Computed values

Task: estimate the HSE06 result for KO4PSr (Pnma).
Answer: calculated Eg^dir 7.10 eV and calculated band gap with SOC 7.10 eV

Task: estimate the r2SCAN result for CaGe2PdRh (I-4m2).
Answer: bulk elastic modulus 105 GPa

Q: What does r2SCAN+rVV10 give for Al2Cl8CsNa (R-3)?
A: The electric field gradient Vzz at Cs is -0.66 ×10²¹ V/m², the Cs quadrupolar asymmetry parameter ηQ is 0.00, the abs(CQ) for Cs is 0.055 MHz, the Cs NQR frequency ν_NQR (highest line) is 0.012 MHz, the electric field gradient Vzz at Na is -0.056 ×10²¹ V/m² and the Na quadrupolar asymmetry parameter ηQ is 0.00.

Q: What does r2SCAN give for Eu3H3O8V (P21/m)?
A: The total magnetic moment per atom is 1.3 μB per atom.

Q: What does r2SCAN give for F8K2Re (Pnma)?
A: The shear modulus is 13.4 GPa, the Young's modulus is 34.5 GPa, the Poisson ratio is 0.29, the density is 4.41 g cm⁻³, the hydrostatic bulk modulus is 27.0 GPa and the universal elastic anisotropy index is 0.45.
In experiments on it, the density is 4.35 g/cm³.

Task: estimate the r2SCAN result for MoNb6W2 (C2/m).
Answer: Nb 4d PDOS per atom integrated over occupied states 4.2, normalized first moment of the occupied Nb 4d projected density of states about EF -1.84 eV, W 5d PDOS per atom integrated over occupied states 4.9, normalized first moment of the occupied W 5d projected density of states about EF -2.05 eV, Mo 4d PDOS per atom integrated over occupied states 5.2 and normalized first moment of the occupied Mo 4d projected density of states about EF -2.13 eV

Q: What does r2SCAN give for BNbO4 (I-4)?
A: The calculated Eg^dir is 5.08 eV.

Q: What does r2SCAN give for Co2Ti2Zn (P4/mbm)?
A: The lightness in the CIE L*a*b* color space is 79, the CIELAB red-green coordinate a* is 1, the CIE b* is 1 and the C*ab is 1.

Task: estimate the r2SCAN result for Ba2Rh5As4 (Fmmm).
Answer: N(EF) 0.51 per eV per atom

Q: What does r2SCAN give for Ba3O18P4V2 (P-1)?
A: The conduction-band density-of-states effective mass is 9.6 m0, the NC (300 K) is 7.5e+20 per cm³, the ΔE to next CB is 0.01 eV, the hole mass is 5.5 m0, the DOS effective mass m*_DOS (holes) is 4.8 m0 and the effective density of states for holes at T = 300 K is 2.6e+20 per cm³.

Task: estimate the r2SCAN shifted to the HSE06 gap result for CeGe2O8Zr (I-4m2).
Answer: static index of refraction (electronic only) 2.01, clamped-ion dielectric permittivity ε(∞) 4.04, n(589 nm) 2.07, birefringence Δn at long wavelengths 0.033, birefringence at a wavelength of 589 nm 0.028 and Abbe number 21

Q: What does r2SCAN+rVV10 give for C14H13N3O4S (P-1)?
A: The E_form is -0.1 eV per atom.

Task: estimate the r2SCAN result for As2C2Ta3V (P3m1).
Answer: As 4s PDOS per atom integrated over occupied states 1.5, normalized first moment of the occupied As 4s projected density of states about EF -12.25 eV, As 4p PDOS per atom integrated over occupied states 3.7 and normalized first moment of the occupied As 4p projected density of states about EF -4.35 eV

Task: estimate the r2SCAN result for Ga3In5Sr2 (P-4m2).
Answer: mean atoms-in-molecules (AIM) charge on Sr 1.41 e, mean atoms-in-molecules (AIM) charge on In -0.31 e and mean atoms-in-molecules (AIM) charge on Ga -0.43 e

Q: What does r2SCAN give for Ag3Bi3NpS8 (R-3m)?
A: The volume is 24 Å^3/atom.

Task: estimate the r2SCAN result for K2GaB5O10·4H2O (C2221).
Answer: me* 0.59 m0